First-principles data

Task: estimate the GGA-PBEsol result for BaSr5SSe3Te2 (space group Cm, no. 8).
Answer: volume 32.1 Å³ per atom

Q: What does PET-OMAD-S (machine-learned potential) give for CuAg3 (space group Pm-3m, no. 221)?
A: The volume is 15.4 Å³ per atom.

Q: What does GGA-PBEsol give for Mg6GaAl (space group P4/mmm)?
A: The volume is 20.4 Å³ per atom.

Q: What does PET-OMat-S (machine-learned potential) give for Mo2IrSi3 (space group P4/mmm, no. 123) (biaxially strained by +1% in the (110) plane)?
A: The volume is 13.9 Å³ per atom.